Calculated properties

Compound, Space group, Method, Result
MgBeTe2, P-4m2, r2SCAN+rVV10, mean atomic volume 27.6 Å^3/atom
ScTaB4, "P6/mmm, no. 191", r²SCAN, crystallographic density Dx 7.90 g/cc; decomposition energy (negative if stable) 11 meV atom⁻¹; E_coh per atom 7.03 eV/atom; DOS at the Fermi level 0.13 per eV per atom